Computed values

- NH4GaSiO4 (space group Pna21): G0W0 with spin-orbit coupling calculated band gap Eg 7.49 eV
- Mg5LaSb9Se9S11 (space group Cm, no. 8): HSE06 calculated band gap Eg 1.93 eV
- Ti4La2O11 (space group P63/m, no. 176): HSE06 calculated band gap Eg 3.45 eV
- Sc2S3 (discandium trisulfide) (space group Cmc21, no. 36): DD-r²SCANH calculated band gap Eg 2.31 eV [experiment: Sc2S3 (Fddd): band gap = 2.78 eV]